{"compound": "Ge7Si5Sn2", "space_group": "Imm2, orthorhombic", "system": "Imm2 order with 43% unlike pairs", "method": "DFT (PBE)", "remark": "doubtful: it includes the strain energy of another functional's geometry", "energy relative to the Imm2 order with 29% unlike pairs [meV/atom]": 0.884}
{"compound": "As2In7P5", "space_group": "Imm2, orthorhombic", "system": "Imm2 order with 48% unlike pairs", "method": "GFN1-xTB (tight binding)", "energy relative to the Imm2 order with 29% unlike pairs [meV/atom]": -4.948}